{"formula": "InAlP2(001) contacted by Zr5Si3", "xc": "DFT (r2SCAN)", "areal energy density of the interface [J/m²]": -0.19}
{"formula": "Hf(0001) on TiO2(110) (rutile structure)", "xc": "r²SCAN+rVV10", "vertical distance across the interface [Å]": 1.07}